Calculated properties

dissociation of adsorbed SiH<sub>2</sub>Cl<sub>2</sub> into SiH<sub>2</sub>Cl* and Cl* on Si-terminated NbSi<sub>2</sub>(10-12) bearing 7.8 CH<sub>3</sub>O per nm² (in-plane cell area 1.53 nm²) was studied in rev-vdW-DF2 (remark: not checked against measurements; the surface itself rearranges; an adsorbed state may be short-lived; it may split as it lands; the layer rearranges into a higher form than its reference, and a lower one may exist), where its reaction energy relative to isolated adsorbed species, without coadsorbate interactions equals 0.33 eV.
the reaction Ni(EtCp)* → Ni(cyclo[C(CHCH3)CHCHCHCH])* + H* on Al-terminated Ni2Al3(10-11) was studied in optB88-vdW//rev-vdW-DF2 (remark: this method puts whole depositions too far uphill), where its reaction energy relative to isolated adsorbed species, without coadsorbate interactions equals -0.21 eV.
Within optB88-vdW//rev-vdW-DF2, Al–Cl bond cleavage (Al(N(CH<sub>3</sub>)<sub>2</sub>)2Cl* → Al(N(CH<sub>3</sub>)<sub>2</sub>)2* + Cl*) on the Al/Ru termination of RuAl(110) (remark: this method puts whole depositions too far uphill) is found to have a reaction energy relative to isolated adsorbed species, without coadsorbate interactions of 0.51 eV.
Within optB88-vdW//rev-vdW-DF2, the reaction Co(acac)3* → Co(acac)2* + acac* on Al/Co-terminated CoAl(110) (acac: acetylacetonate) (remark: this method puts whole depositions too far uphill; the program warned about an electronic state) is found to have a reaction energy relative to isolated adsorbed species, without coadsorbate interactions of -1.80 eV.
Within RPBE//r2SCAN+rVV10, the reaction O-H* + O-Sb(OEt)2* → (O)2Sb(OEt)* + EtOH (later ligand exchange; following O-H* + Sb(OEt)3 → O-Sb(OEt)2* + EtOH; the grafted Sb is bonded to one O of the surface) on amorphous SiO2 with 4.1 OH per nm² (1.45 nm² cell) (remark: not checked against measurements; one patch of a glass that a learned potential made) is found to have an E<sub>rxn</sub> to fully separated products of -0.18 eV, an energy change of reaction up to the adsorbed products of 0.27 eV and an E<sub>des</sub> (product) of -0.45 eV.
The reaction Cl* + H* → HCl(g) (recombinative desorption) at two bonded surface atoms (Al-Cl and N-H) on otherwise clean AlN(11-20) (1.07 nm² cell) was studied in RPBE//r2SCAN+rVV10 (remark: not checked against measurements), where its energy of the separated products relative to the initial state equals 2.03 eV.
The etch step *TaF2 + *F → TaF3(g) (the Ta is an adatom, and takes F from the terrace) on Ta(110) with 3.3×10¹⁴ cm⁻² F adsorbed on the terrace (surface area of 1.23 nm² per cell) was studied in r2SCAN+rVV10 (remark: not checked against measurements), where its ΔE to the adsorbed final state, prior to desorption equals 1.00 eV and its E<sub>rxn</sub> to the adsorbed product (lowest-energy configuration found) equals 0.79 eV.
Within HSE06-D3(BJ)//r2SCAN+rVV10, the reaction O-H* + Ga(NMe2)3 → O-Ga(NMe2)2* + HNMe2 (first ligand exchange) on hydroxylated (010) surface of β-Ga<sub>2</sub>O<sub>3</sub> with terminal and bridging OH densities of 5.8 and 5.8 nm⁻², respectively (A = 1.37 nm² per surface cell) (remark: not checked against measurements; other bonds change too) is found to have a reaction energy excluding product desorption (separated reactants to adsorbed products) of -1.71 eV.
the surface step Zr(C<sub>2</sub>H<sub>5</sub>)Br<sub>3</sub>* + H* → ZrBr<sub>3</sub>* + C<sub>2</sub>H<sub>6</sub>* on the Al-terminated (110) surface of D0_23 ZrAl<sub>3</sub> was studied in RPBE//rev-vdW-DF2 (remark: this method puts whole depositions too far uphill), where its reaction energy relative to isolated adsorbed species, without coadsorbate interactions equals -0.29 eV.
the dissociation of adsorbed CHOH into adsorbed COH and H on the Hf/N-terminated HfN(100) surface was studied in r2SCAN+rVV10//rev-vdW-DF2 (remark: not checked against measurements), where its reaction energy relative to isolated adsorbed species, without coadsorbate interactions equals 0.26 eV.
Within r2SCAN+rVV10//rev-vdW-DF2, the reaction iPr-amd* → CH3CH(CH2)NC(CH3)NCH(CH3)CH3* + H* on Ni/Si-terminated NiSi(010) (axes b < a < c) (iPr-amd: N,N'-diisopropylacetamidinate) (remark: not checked against measurements) is found to have a reaction energy relative to isolated adsorbed species, without coadsorbate interactions of -0.66 eV.
Within rev-vdW-DF2, the reaction H2* → 2 H* on Ru(0001) precovered with 11.8 F per nm² (1.02 nm² cell) (remark: not checked against measurements) is found to have a reaction energy relative to isolated adsorbed species, without coadsorbate interactions of -0.10 eV.
Within r2SCAN+rVV10//rev-vdW-DF2, the elementary step BH<sub>2</sub>* + * → BH* + H* on Pt(111) (remark: not checked against measurements) is found to have a reaction energy relative to isolated adsorbed species, without coadsorbate interactions of -0.69 eV.
the reaction Al(CH3CH(CH2)CH3)2(Cp)* → Al(CH3CH(CH2)CH3)2* + (Cp)* on Al-terminated NiAl(100) was studied in RPBE//rev-vdW-DF2 (remark: this method puts whole depositions too far uphill; a bond is so stretched that an adsorbate may be little more than its pieces; an adsorbate's ring lies on the surface, and has nearly left its metal), where its reaction energy relative to isolated adsorbed species, without coadsorbate interactions equals -0.90 eV.
the surface reaction N<sub>2</sub>H<sub>4</sub>(ads) → 2 NH<sub>2</sub>(ads) on Mo(321) with (CH<sub>3</sub>)<sub>3</sub>CN preadsorbed at a coverage of 3.0 nm⁻² (in-plane cell area 1.67 nm²) was studied in optB88-vdW//rev-vdW-DF2 (remark: not checked against measurements; the layer has a lower arrangement that the search missed; the search may have missed a lower arrangement of the layer), where its reaction energy relative to isolated adsorbed species, without coadsorbate interactions equals -3.35 eV.
Within RPBE//r2SCAN+rVV10, the reaction O-H* + Si2Cl6 → O-Si(SiCl3)Cl2* + HCl (first ligand exchange; SiCl3 = trichlorosilyl) on hydroxylated m-HfO<sub>2</sub>(-111) surface with 2.3 nm⁻² terminal OH, 2.3 nm⁻² bridging OH and 2.3 nm⁻² H<sub>2</sub>O (in-plane supercell area of 1.31 nm²) (remark: not checked against measurements) is found to have a reaction energy ΔE at the best site sampled, with reactants and products at infinite separation of 0.66 eV.